{"compound": "U2N2Te", "space_group": "I4/mmm, no. 139", "system": "oxygen replacing nitrogen, 1-in-10 replacement", "method": "BEEF-vdW", "density of states within about 0.4 eV of the Fermi level [states/eV per atom]": 1.380, "spin polarisation near the Fermi level [%]": 96.91, "net spin moment of the cell [μB]": 21, "largest spin moment on one atom [μB]": 2.102}
{"compound": "HgSb2", "space_group": "P-3m1, no. 164", "system": "bismuth replacing antimony, with 5.56% bismuth", "method": "r²SCAN+SOC", "density of states within about 0.4 eV of the Fermi level [states/eV per atom]": 0.327}